Simulation summary

According to rev-vdW-DF2, Co(cyclo[CCHCHCHCH])(CO)2 adsorbed on Si-terminated CoSi2(111) precovered with 1.3 Co(Cp) per nm² (surface cell area 1.49 nm²) has a nearest-neighbour Co_ads–Si_surf distance of 2.55 angstrom, a shortest cobalt-cobalt bond from adsorbate to surface of 2.77 angstrom, a nearest-neighbour C_ads–Si_surf distance of 1.87 angstrom, a longest Co-C bond length in the adsorbate of 2.15 angstrom, a max. C-C bond length (adsorbate) of 1.45 angstrom and a longest C-O bond length in the adsorbate of 1.20 angstrom.
According to rev-vdW-DF2, Co(CH3CH(CH3)NC(CH3)NC(CH3)CH3)(iPr-amd) adsorbed on Co/Si-terminated CoSi(100) (iPr-amd: N,N'-diisopropylacetamidinate) (remark: some starts fell apart, so it may be short-lived) has a nearest-neighbour Co_ads–Si_surf distance of 2.20 angstrom, a shortest cobalt-cobalt bond from adsorbate to surface of 2.55 angstrom, a nearest-neighbour C_ads–Co_surf distance of 2.09 angstrom, a nearest-neighbour N_ads–Co_surf distance of 1.91 angstrom, a nearest-neighbour N_ads–Si_surf distance of 1.94 angstrom and a max. C-C bond length (adsorbate) of 1.54 angstrom.